Calculated properties

## CO/a-HfO$_{2}$ with 6.7 surface OH groups per nm², coverage 0.84 × 10¹⁴ cm⁻², molecular state
ωB97M-V//r²SCAN+rVV10 results
remark: not checked against measurements; one small patch, and a learned potential made the glass
electronic adsorption energy ΔE$_{ads}$, exothermic negative: -0.43 eV

## SiH$_{2}$I$_{2}$* on Si-terminated tetragonal MoSi$_{2}$(112) precovered with 16.9 Si*/nm², cell cross-section 1.24 nm^2
RPBE//rev-vdW-DF2 results
remark: the same calculation in rev-vdW-DF2 missed its lab check on clean surfaces; the surface itself rearranges; the layer rearranges into a lower form than its reference; the layer has a lower arrangement that the search missed
adsorbate binding energy (negative = attractive): 0.28 eV
weakening of adsorption relative to the clean surface (positive if weaker): 0.11 eV

## MoOCl$_{3}$ on Mo(110)
RPBE//rev-vdW-DF2 results
remark: the same calculation in rev-vdW-DF2 missed its lab check; some starts fell apart, so it may be short-lived
adsorbate binding energy (negative = attractive): -3.18 eV
formation energy w.r.t. Mo(s) + HCl(g) + H$_{2}$O(g) + H$_{2}$(g): -3.82 eV

## HNMe2 adsorbed on β-Si3N4(0001) with 6.0 F and 6.0 NH per nm², coverage 0.67 × 10¹⁴ cm⁻², molecular state
r²SCAN+rVV10 results
remark: not checked against measurements
electronic adsorption energy ΔE$_{ads}$, exothermic negative: -0.54 eV

## Al(CH$_{3}$)$_{2}$F on Al-terminated RuAl(100)
r²SCAN+rVV10//rev-vdW-DF2 results
remark: the same calculation in rev-vdW-DF2 missed its lab check
adsorbate binding energy (negative = attractive): -2.18 eV
formation energy w.r.t. Al(s) + CH$_{4}$(g) + HF(g) + H$_{2}$(g): -2.17 eV

## COS on clean Si(100)-p(2×2) with buckled dimers, coverage 0.85 × 10¹⁴ cm⁻², molecular state
ωB97M-V//r²SCAN+rVV10 results
remark: the same calculation in r2SCAN+rVV10 missed its lab check; partly dissociated, with a bond stretched by over 18%
electronic adsorption energy ΔE$_{ads}$, exothermic negative: -1.92 eV

## SiH$_{3}$(NiPr$_{2}$) adsorbate on a clean CoSi$_{2}$(111) substrate ending in a Si/Co/Si trilayer, coverage 0.91 × 10¹⁴ cm⁻², molecular state
r²SCAN+rVV10 results
remark: not checked against measurements; at best metastable, as a reacted form is lower in r2SCAN+rVV10
electronic adsorption energy ΔE$_{ads}$, exothermic negative: -0.75 eV

## Ti(OiPr)4 adsorbed on amorphous Al2O3 with 7.2 OH per nm², coverage 0.45 × 10¹⁴ cm⁻², molecular state
r²SCAN+rVV10 results
remark: not checked against measurements; one small patch, and a learned potential made the glass; the surface is metastable, as it has a lower form; a bond of the surface opens
electronic adsorption energy ΔE$_{ads}$, exothermic negative: -2.17 eV

## clean MgO(100) with adsorbed SiH$_{3}$(NiPr$_{2}$), coverage 0.71 × 10¹⁴ cm⁻², molecular state
ωB97M-V//r²SCAN+rVV10 results
remark: not checked against measurements
electronic adsorption energy ΔE$_{ads}$, exothermic negative: -1.07 eV

## H2Se adsorbed on bare Ru(0001), coverage 0.99 per nm², intact
vdW-DF2 results
remark: the same calculation in r2SCAN+rVV10 missed its lab check; at best metastable, as a reacted form is lower in r2SCAN+rVV10
electronic adsorption energy ΔE$_{ads}$, exothermic negative: -0.71 eV

## SiH$_{2}$I$_{2}$/a-InGaZnO$_{4}$ with 6.9 surface OH groups per nm², coverage 0.86 × 10¹⁴ cm⁻², molecular state
RPBE-D3//r²SCAN+rVV10 results
remark: not checked against measurements; one small patch, and a learned potential made the glass; the surface is metastable, as it has a lower form; at best metastable, as a reacted form is lower in r2SCAN+rVV10
electronic adsorption energy ΔE$_{ads}$, exothermic negative: -0.82 eV

## CH$_{3}$ on CH$_{3}$-precovered Ir(111) (precoverage 7.8 nm⁻²), cell cross-section 1.03 nm^2
optB88-vdW//rev-vdW-DF2 results
remark: the same calculation in rev-vdW-DF2 missed its lab check on clean surfaces
adsorbate binding energy (negative = attractive): -1.06 eV
weakening of adsorption relative to the clean surface (positive if weaker): 1.13 eV

## AlMe3 adsorbed on α-cristobalite SiO2(101) with 4.9 single silanols per nm², coverage 0.61 per nm², intact
rev-vdW-DF2//r²SCAN+rVV10 results
remark: the same calculation in r2SCAN+rVV10 missed its lab check; counts from the monomer, though the vapour can be largely dimers
electronic adsorption energy ΔE$_{ads}$, exothermic negative: -0.96 eV

## SiMe3(NEt2) adsorbed on Si0.5Ge0.5(100)-(2×1), with one H on each dimer atom, coverage 0.82 × 10¹⁴ cm⁻², molecular state
RPBE-D3//r²SCAN+rVV10 results
remark: not checked against measurements; one random arrangement of the alloy
electronic adsorption energy ΔE$_{ads}$, exothermic negative: -0.55 eV

## atomic F adsorbed on bare rutile TiO$_{2}$(110), θ = 0.87 nm⁻²
RPBE-D3//r²SCAN+rVV10 results
remark: not checked against measurements; a self-trapped state could be lower; the gap nearly closes, so it's sensitive to the cell and method; depends on the slab's thickness
electronic adsorption energy ΔE$_{ads}$, exothermic negative: -2.59 eV
E(adsorbate/surface) − E(surface) − ½E(F$_{2}$): -1.61 eV

## HfCl$_{4}$ on the bare (001) surface of TiSi$_{2}$ in the C54 structure, coverage 0.64 × 10¹⁴ cm⁻², molecular state
RPA@PBEsol//r²SCAN+rVV10 results
remark: not checked against measurements; partly dissociated, with a bond stretched by over 18%; the thin slab distorts; the surface is metastable, as it has a lower form
electronic adsorption energy ΔE$_{ads}$, exothermic negative: -3.22 eV

## SiMe3(NHSiMe3) adsorbed on hydroxylated monoclinic ZrO2(-111), with 4.5 bridging OH per nm², coverage 0.75 × 10¹⁴ cm⁻², molecular state
r²SCAN+rVV10 results
remark: not checked against measurements; a bond of the surface opens
electronic adsorption energy ΔE$_{ads}$, exothermic negative: -1.14 eV

## SiH2(NMe2)2 adsorbed on bare Ge(100), with buckled dimers (p(2×2)), coverage 0.78 × 10¹⁴ cm⁻², molecular state
r²SCAN+rVV10 results
remark: this method missed its lab check
electronic adsorption energy ΔE$_{ads}$, exothermic negative: -1.62 eV

## CH$_{3}$CH(CH$_{3}$)NCHCH$_{3}$ adsorbed on Al-terminated theta-CuAl$_{2}$(001)
rev-vdW-DF2 results
remark: this method missed its lab check
adsorbate binding energy (negative = attractive): -2.15 eV
energy of formation from CH$_{4}$(g), NH$_{3}$(g) and H$_{2}$(g): 2.37 eV

## CH$_{3}$CH(CH$_{3}$)CH$_{3}$(ads) on HfN(100) with Hf/N termination
RPBE//rev-vdW-DF2 results
remark: the same calculation in rev-vdW-DF2 missed its lab check; the program warned about an electronic state
adsorbate binding energy (negative = attractive): 0.31 eV
formation energy ΔE$_{f}$ with respect to gaseous CH$_{4}$ and H$_{2}$: 2.68 eV

## CoCp2 adsorbed on a free monolayer of MoS2, with one top S in 16 missing, coverage 0.72 × 10¹⁴ cm⁻², molecular state
RPBE-D3//r²SCAN+rVV10 results
remark: not checked against measurements; the gap nearly closes, so it's sensitive to the cell and method
electronic adsorption energy ΔE$_{ads}$, exothermic negative: -1.19 eV

## Hf(NMe2)4 adsorbed on GaN(0001), with OH on three in four of the top Ga atoms and H2O on the rest, coverage 0.95 × 10¹⁴ cm⁻², molecular state
rev-vdW-DF2//r²SCAN+rVV10 results
remark: not checked against measurements; the slab has an unscreened polarization field; the surface is metastable, as it has a lower form; at best metastable, as a reacted form is lower in r2SCAN+rVV10
electronic adsorption energy ΔE$_{ads}$, exothermic negative: -0.65 eV

## CO on hydroxylated β-Ga$_{2}$O$_{3}$(010) carrying 5.8 on-top and 5.8 bridging OH groups per square nanometre, coverage 0.73 × 10¹⁴ cm⁻², molecular state
rev-vdW-DF2//r²SCAN+rVV10 results
remark: not checked against measurements
electronic adsorption energy ΔE$_{ads}$, exothermic negative: -0.23 eV

## HBr on Al-terminated Al$_{3}$Ta(110)
rev-vdW-DF2 results
remark: this method missed its lab check
adsorbate binding energy (negative = attractive): -0.31 eV